Formula, System, Functional, Remark, Result
"Si(OEt)4 adsorbed on Mo(110), with half a layer of O in threefold hollows (2×1)", "coverage 0.89 × 10¹⁴ cm⁻², molecular state", r2SCAN+rVV10, "not checked against measurements; at best metastable, as a reacted form is lower in r2SCAN+rVV10", "adsorption energy, defined as E(adsorbate/surface) − E(surface) − E(free adsorbate) -1.71 eV"
acetic acid adsorbed on bare Al(111), "coverage 0.91 per nm², intact", r2SCAN+rVV10, this method missed its lab check, "adsorption energy, defined as E(adsorbate/surface) − E(surface) − E(free adsorbate) -0.93 eV"
next CO adsorbed on the (211) face of rhodium with an existing adlayer of 5.6 CO/nm², slab cell with a surface area of 1.07 nm², RPBE//rev-vdW-DF2, the same calculation in rev-vdW-DF2 missed its lab check on clean surfaces, energy of adsorption (negative = exothermic) -1.20 eV; shift in adsorption energy vs. the clean surface (positive if weaker) 0.56 eV
CH3CH2I adsorbed on the Pt (111) facet, -, r2SCAN+rVV10//rev-vdW-DF2, the same calculation in rev-vdW-DF2 missed its lab check, "energy of adsorption (negative = exothermic) -1.47 eV; formation energy taking CH4(g), HI(g) and H2(g) as reference states -0.09 eV"